{"formula": "Li2PbF6", "sg": "P-31m, trigonal", "xc": "HSE06 hybrid DFT", "computed VBM–CBM gap [eV]": 5.39}
{"formula": "CrF3", "sg": "R-3c, rhombohedral", "case": "double counting: fixed, bands: r2scan, kelvin: 600", "xc": "r2SCAN+DMFT at 600 K with a fixed double counting", "minimum of the magnetic-ion character at the VBM and at the CBM (DMFT, 0 if gapless or if the gap is set by a wide band) [%]": 83}
{"formula": "Ti5Si4", "sg": "P4_12_12, tetragonal", "case": "(201) face", "xc": "r2SCAN meta-GGA", "specific surface energy [J/m2]": 2.16}
{"formula": "CrAl4", "sg": "Im-3m, cubic", "case": "double counting: fixed, kelvin: 600", "xc": "PBEsol+DMFT at 600 K with a fixed double counting, paramagnetic", "DMFT spectral gap in the paramagnetic state [eV]": 0.0, "DFT+DMFT mass enhancement factor": 1.19, "DMFT Sommerfeld coefficient C_el/T per formula unit [mJ/(mol K²)]": 0.4, "largest persistent on-site moment along one axis in the paramagnetic DMFT solution [Bohr magnetons]": 0.10, "largest instantaneous local magnetic moment along one axis from DMFT [Bohr magnetons]": 1.90}